Computed values

Q: What does PBEsol give for O5 Pb2 Sc2 in P4/mmm, tetragonal?
A: The electron effective mass is 0.25 m₀.

As measured, unstrained Fe (phase not stated) has a band gap of 0 eV (a metal, no gap).
Task: estimate the HSE06 result for hcp Fe in P63/mmc, hexagonal (ε = +3% along [1-100], all other strain components zero).
Answer: calculated band gap 0.00 eV